Computed values

N substituting for O at the (011) twin boundary in monoclinic HfO2, charge -1, one solute atom per 1.13 nm² by HSE06 hybrid DFT (remark: not checked against measurements; no finite-size charge correction; the two grains differ in potential) -> E_seg at the most stable segregation site, relative to a substitutional site in bulk HfO2 (negative if bound) -0.56 eV